First-principles data

PET-MAD-S 1.6+D3(BJ) (machine-learned potential) gives LiYPCl (space group R3m) (+2.25% biaxial strain in the (0001) plane) an elastic strain energy of 7.278 meV/atom and an average in-plane normal stress (+ tensile, − compressive) of 2.315 GPa.
PBE+D4 predicts that cubic AlN (space group F-43m) (+1.5% uniaxial strain along [111], other dimensions held) has an elastic strain energy of 3.160 meV/atom and a σ (uniaxial, tension positive) of 6.594 GPa.
EAM (force field) gives WMoAl10 (space group P312) (+2% biaxial strain in the (0001) plane, other dimensions held) an elastic strain energy of 5.913 meV/atom and an average in-plane normal stress (+ tensile, − compressive) of 2.488 GPa.
GFN1-xTB (tight binding) gives orthorhombic ordered Sn0.2Si0.3Ge0.5 (space group Imm2) (-1.5% uniaxial strain along [010]) an elastic strain energy of 1.639 meV/atom and a σ (uniaxial, tension positive) of -1.424 GPa.